Simulation summary

Ac1 Cs1 Ge1 O4 (P2_1/m, monoclinic) / r²SCAN shifted to the HSE06 gap / direct absorption edge (α = 1 μm⁻¹) 5.44 eV / theoretical offset of the absorption onset above the band gap 0.17 eV / direct absorption edge (α = 10 μm⁻¹) 6.34 eV / linear absorption coefficient (direct transitions, 589 nm) 0.00 per μm / ideal solar cell efficiency η (thickness L = 0.5 μm, direct absorption) 0.0 %
NaBiMgBr6 (P-31c) / r²SCAN shifted to the HSE06 gap + SOC / direct absorption edge (α = 1 μm⁻¹) 3.37 eV / theoretical offset of the absorption onset above the band gap 0.09 eV / direct absorption edge (α = 10 μm⁻¹) 3.37 eV / linear absorption coefficient (direct transitions, 589 nm) 0.00 per μm / ideal solar cell efficiency η (thickness L = 0.5 μm, direct absorption) 1.8 %
C3H8N10O4 (P-1, triclinic) / r²SCAN+rVV10 shifted to the HSE06 gap / direct absorption edge (α = 1 μm⁻¹) 3.10 eV / theoretical offset of the absorption onset above the band gap 0.05 eV / direct absorption edge (α = 10 μm⁻¹) 4.09 eV / linear absorption coefficient (direct transitions, 589 nm) 0.00 per μm / ideal solar cell efficiency η (thickness L = 0.5 μm, direct absorption) 3.2 %
Ba1 Cu1 La1 O3 (Cmcm, orthorhombic) / r²SCAN shifted to the HSE06 gap / direct absorption edge (α = 1 μm⁻¹) 3.96 eV / theoretical offset of the absorption onset above the band gap 0.18 eV / direct absorption edge (α = 10 μm⁻¹) 4.47 eV / linear absorption coefficient (direct transitions, 589 nm) 0.00 per μm / ideal solar cell efficiency η (thickness L = 0.5 μm, direct absorption) 0.1 %
Bi2 O3 (Fdd2, orthorhombic) / r²SCAN shifted to the HSE06 gap / direct absorption edge (α = 1 μm⁻¹) 3.46 eV / theoretical offset of the absorption onset above the band gap 0.53 eV / direct absorption edge (α = 10 μm⁻¹) 3.60 eV / linear absorption coefficient (direct transitions, 589 nm) 0.00 per μm / ideal solar cell efficiency η (thickness L = 0.5 μm, direct absorption) 1.2 %
H10 Mg3 Sr2 (C2/m, monoclinic) / r²SCAN shifted to the HSE06 gap / direct absorption edge (α = 1 μm⁻¹) 4.37 eV / theoretical offset of the absorption onset above the band gap 0.50 eV / direct absorption edge (α = 10 μm⁻¹) 4.92 eV / linear absorption coefficient (direct transitions, 589 nm) 0.00 per μm / ideal solar cell efficiency η (thickness L = 0.5 μm, direct absorption) 0.0 %
Li3 N3 Nb1 Sr1 (R-3, rhombohedral) / r²SCAN shifted to the HSE06 gap / direct absorption edge (α = 1 μm⁻¹) 3.26 eV / theoretical offset of the absorption onset above the band gap 0.00 eV / direct absorption edge (α = 10 μm⁻¹) 3.37 eV / linear absorption coefficient (direct transitions, 589 nm) 0.00 per μm / ideal solar cell efficiency η (thickness L = 0.5 μm, direct absorption) 2.5 %
CeAgVO5 (C2/c) / r²SCAN shifted to the HSE06 gap / direct absorption edge (α = 1 μm⁻¹) 3.39 eV / theoretical offset of the absorption onset above the band gap 0.19 eV / direct absorption edge (α = 10 μm⁻¹) 3.46 eV / linear absorption coefficient (direct transitions, 589 nm) 0.00 per μm / ideal solar cell efficiency η (thickness L = 0.5 μm, direct absorption) 1.8 %
Al2 Na1 O12 P3 Rb2 (P2_1/c, monoclinic) / r²SCAN shifted to the HSE06 gap / direct absorption edge (α = 1 μm⁻¹) 7.92 eV / theoretical offset of the absorption onset above the band gap 1.27 eV / direct absorption edge (α = 10 μm⁻¹) 8.96 eV / linear absorption coefficient (direct transitions, 589 nm) 0.00 per μm / ideal solar cell efficiency η (thickness L = 0.5 μm, direct absorption) 0.0 %
C10H17BN4O5 (P2_1, monoclinic) / r²SCAN+rVV10 shifted to the HSE06 gap / direct absorption edge (α = 1 μm⁻¹) 4.69 eV / theoretical offset of the absorption onset above the band gap 0.00 eV / direct absorption edge (α = 10 μm⁻¹) 4.69 eV / linear absorption coefficient (direct transitions, 589 nm) 0.00 per μm / ideal solar cell efficiency η (thickness L = 0.5 μm, direct absorption) 0.0 %
B1 Cd1 F10 Ta1 (P2_1/c, monoclinic) / r²SCAN shifted to the HSE06 gap / direct absorption edge (α = 1 μm⁻¹) 8.37 eV / theoretical offset of the absorption onset above the band gap 0.06 eV / direct absorption edge (α = 10 μm⁻¹) 8.56 eV / linear absorption coefficient (direct transitions, 589 nm) 0.00 per μm / ideal solar cell efficiency η (thickness L = 0.5 μm, direct absorption) 0.0 %
Cl6 Li1 Pb1 Y1 (P-31c, trigonal) / r²SCAN+rVV10 shifted to the HSE06 gap / direct absorption edge (α = 1 μm⁻¹) 5.16 eV / theoretical offset of the absorption onset above the band gap 0.22 eV / direct absorption edge (α = 10 μm⁻¹) 5.31 eV / linear absorption coefficient (direct transitions, 589 nm) 0.00 per μm / ideal solar cell efficiency η (thickness L = 0.5 μm, direct absorption) 0.0 %
Ba3 Ir1 O6 Y1 (R-3c, rhombohedral) / r²SCAN shifted to the HSE06 gap / direct absorption edge (α = 1 μm⁻¹) 3.43 eV / theoretical offset of the absorption onset above the band gap 0.00 eV / direct absorption edge (α = 10 μm⁻¹) 3.57 eV / linear absorption coefficient (direct transitions, 589 nm) 0.00 per μm / ideal solar cell efficiency η (thickness L = 0.5 μm, direct absorption) 1.6 %
Mg4FeO5 (P-1) / r²SCAN+U shifted to the HSE06 gap / direct absorption edge (α = 1 μm⁻¹) 4.43 eV / theoretical offset of the absorption onset above the band gap 1.56 eV / direct absorption edge (α = 10 μm⁻¹) 5.85 eV / linear absorption coefficient (direct transitions, 589 nm) 0.00 per μm / ideal solar cell efficiency η (thickness L = 0.5 μm, direct absorption) 1.4 %
Na4BeF6 (Cc) / r²SCAN shifted to the HSE06 gap / direct absorption edge (α = 1 μm⁻¹) 8.18 eV / theoretical offset of the absorption onset above the band gap 0.09 eV / direct absorption edge (α = 10 μm⁻¹) 9.26 eV / linear absorption coefficient (direct transitions, 589 nm) 0.00 per μm / ideal solar cell efficiency η (thickness L = 0.5 μm, direct absorption) 0.0 %
LiO3 (Imm2) / r²SCAN shifted to the HSE06 gap / direct absorption edge (α = 1 μm⁻¹) 3.36 eV / theoretical offset of the absorption onset above the band gap 0.18 eV / direct absorption edge (α = 10 μm⁻¹) 3.36 eV / linear absorption coefficient (direct transitions, 589 nm) 0.00 per μm / ideal solar cell efficiency η (thickness L = 0.5 μm, direct absorption) 1.8 %
palmierite (K2Pb(SO4)2) / r²SCAN shifted to the HSE06 gap / direct absorption edge (α = 1 μm⁻¹) 6.27 eV / theoretical offset of the absorption onset above the band gap 0.21 eV / direct absorption edge (α = 10 μm⁻¹) 6.36 eV / linear absorption coefficient (direct transitions, 589 nm) 0.00 per μm / ideal solar cell efficiency η (thickness L = 0.5 μm, direct absorption) 0.0 %
CsPmCr2O8 (P-3m1) / r²SCAN shifted to the HSE06 gap (remark: 4f levels left out) / direct absorption edge (α = 1 μm⁻¹) 4.17 eV / theoretical offset of the absorption onset above the band gap 0.11 eV / direct absorption edge (α = 10 μm⁻¹) 4.24 eV / linear absorption coefficient (direct transitions, 589 nm) 0.00 per μm / ideal solar cell efficiency η (thickness L = 0.5 μm, direct absorption) 0.0 %
B2 O6 Sn1 Tl2 (R-3m, rhombohedral) / r²SCAN+rVV10 shifted to the HSE06 gap / direct absorption edge (α = 1 μm⁻¹) 5.32 eV / theoretical offset of the absorption onset above the band gap 0.66 eV / direct absorption edge (α = 10 μm⁻¹) 5.36 eV / linear absorption coefficient (direct transitions, 589 nm) 0.00 per μm / ideal solar cell efficiency η (thickness L = 0.5 μm, direct absorption) 0.0 %
K1 O6 Rb1 V2 (C2/c, monoclinic) / r²SCAN shifted to the HSE06 gap / direct absorption edge (α = 1 μm⁻¹) 4.75 eV / theoretical offset of the absorption onset above the band gap 0.10 eV / direct absorption edge (α = 10 μm⁻¹) 4.90 eV / linear absorption coefficient (direct transitions, 589 nm) 0.00 per μm / ideal solar cell efficiency η (thickness L = 0.5 μm, direct absorption) 0.0 %
Hf1 O6 Ta1 V1 (P4_2nm, tetragonal) / r²SCAN+U shifted to the HSE06 gap / direct absorption edge (α = 1 μm⁻¹) 3.12 eV / theoretical offset of the absorption onset above the band gap 0.10 eV / direct absorption edge (α = 10 μm⁻¹) 4.94 eV / linear absorption coefficient (direct transitions, 589 nm) 0.00 per μm / ideal solar cell efficiency η (thickness L = 0.5 μm, direct absorption) 2.2 %
Bi1 La3 S6 (R-3, rhombohedral) / r²SCAN+rVV10 shifted to the HSE06 gap / direct absorption edge (α = 1 μm⁻¹) 3.23 eV / theoretical offset of the absorption onset above the band gap 0.17 eV / direct absorption edge (α = 10 μm⁻¹) 3.36 eV / linear absorption coefficient (direct transitions, 589 nm) 0.00 per μm / ideal solar cell efficiency η (thickness L = 0.5 μm, direct absorption) 2.5 %
Ge2 Hf1 O7 Pb1 (C2, monoclinic) / r²SCAN shifted to the HSE06 gap / direct absorption edge (α = 1 μm⁻¹) 4.86 eV / theoretical offset of the absorption onset above the band gap 0.05 eV / direct absorption edge (α = 10 μm⁻¹) 5.29 eV / linear absorption coefficient (direct transitions, 589 nm) 0.00 per μm / ideal solar cell efficiency η (thickness L = 0.5 μm, direct absorption) 0.0 %
C2H4CuN8O2 (P-1, triclinic) / r²SCAN+rVV10 shifted to the HSE06 gap / direct absorption edge (α = 1 μm⁻¹) 4.32 eV / theoretical offset of the absorption onset above the band gap 0.17 eV / direct absorption edge (α = 10 μm⁻¹) 6.89 eV / linear absorption coefficient (direct transitions, 589 nm) 0.00 per μm / ideal solar cell efficiency η (thickness L = 0.5 μm, direct absorption) 0.0 %
O12 P4 Pb1 Rb2 (I-4, tetragonal) / r²SCAN shifted to the HSE06 gap + SOC / direct absorption edge (α = 1 μm⁻¹) 5.63 eV / theoretical offset of the absorption onset above the band gap 0.03 eV / direct absorption edge (α = 10 μm⁻¹) 5.84 eV / linear absorption coefficient (direct transitions, 589 nm) 0.00 per μm / ideal solar cell efficiency η (thickness L = 0.5 μm, direct absorption) 0.0 %
Ac1 K2 Nd1 O4 (P2/m, monoclinic) / r²SCAN shifted to the HSE06 gap (remark: 4f levels left out) / direct absorption edge (α = 1 μm⁻¹) 4.97 eV / theoretical offset of the absorption onset above the band gap 0.30 eV / direct absorption edge (α = 10 μm⁻¹) 5.49 eV / linear absorption coefficient (direct transitions, 589 nm) 0.00 per μm / ideal solar cell efficiency η (thickness L = 0.5 μm, direct absorption) 0.0 %
Bi3 F1 O14 Se5 (P2_1, monoclinic) / r²SCAN shifted to the HSE06 gap + SOC / direct absorption edge (α = 1 μm⁻¹) 4.30 eV / theoretical offset of the absorption onset above the band gap 0.01 eV / direct absorption edge (α = 10 μm⁻¹) 4.46 eV / linear absorption coefficient (direct transitions, 589 nm) 0.00 per μm / ideal solar cell efficiency η (thickness L = 0.5 μm, direct absorption) 0.0 %
K1 N3 O4 (P2_1/c, monoclinic) / r²SCAN shifted to the HSE06 gap / direct absorption edge (α = 1 μm⁻¹) 4.53 eV / theoretical offset of the absorption onset above the band gap 0.02 eV / direct absorption edge (α = 10 μm⁻¹) 4.53 eV / linear absorption coefficient (direct transitions, 589 nm) 0.00 per μm / ideal solar cell efficiency η (thickness L = 0.5 μm, direct absorption) 0.0 %
Cs1 Nd1 O6 Se2 (C2/c, monoclinic) / r²SCAN shifted to the HSE06 gap (remark: 4f levels left out) / direct absorption edge (α = 1 μm⁻¹) 5.58 eV / theoretical offset of the absorption onset above the band gap 0.14 eV / direct absorption edge (α = 10 μm⁻¹) 5.64 eV / linear absorption coefficient (direct transitions, 589 nm) 0.00 per μm / ideal solar cell efficiency η (thickness L = 0.5 μm, direct absorption) 0.0 %
Na2 Np1 O7 Te1 (Ama2, orthorhombic) / r²SCAN shifted to the HSE06 gap / direct absorption edge (α = 1 μm⁻¹) 3.59 eV / theoretical offset of the absorption onset above the band gap 0.11 eV / direct absorption edge (α = 10 μm⁻¹) 4.29 eV / linear absorption coefficient (direct transitions, 589 nm) 0.00 per μm / ideal solar cell efficiency η (thickness L = 0.5 μm, direct absorption) 0.8 %
Bi1 F1 O1 (R-3m, rhombohedral) / r²SCAN shifted to the HSE06 gap / direct absorption edge (α = 1 μm⁻¹) 4.84 eV / theoretical offset of the absorption onset above the band gap 0.58 eV / direct absorption edge (α = 10 μm⁻¹) 5.17 eV / linear absorption coefficient (direct transitions, 589 nm) 0.00 per μm / ideal solar cell efficiency η (thickness L = 0.5 μm, direct absorption) 0.0 %
Sr2B5O9(OH)·H2O (P1, triclinic) / r²SCAN shifted to the HSE06 gap / direct absorption edge (α = 1 μm⁻¹) 7.35 eV / theoretical offset of the absorption onset above the band gap 0.40 eV / direct absorption edge (α = 10 μm⁻¹) 8.52 eV / linear absorption coefficient (direct transitions, 589 nm) 0.00 per μm / ideal solar cell efficiency η (thickness L = 0.5 μm, direct absorption) 0.0 %